First-principles data

## ScBiSb2Se2Te4 (Pm), +1.5% biaxial strain in the (010) plane, other dimensions held
vdW-DF-C09 results
strain energy per atom: 3.737 meV per atom
avg. in-plane stress (+ = tension): 1.255 GPa

## t-ZrO<sub>2</sub>, +2% strain along [001], no Poisson relaxation
LDA results
calculated minimum vertical band gap: 4.108 eV
lab value: ZrO2 (tetragonal, P42/nmc): smallest direct gap = 5.87 eV (film, nanostructure, 5 nm layers in Al2O3 nanolaminate, Al2O3 absorption subtracted, optical transmission and reflection)